Computed values

At the AM05 level, Co₆BGa₂ (P-62m) (opposite spins on successive (0001) layers) (remark: doubtful: it includes the strain energy of another functional's geometry) shows a ΔE vs. the FM-initialized calculation of 57.53 meV per Co atom.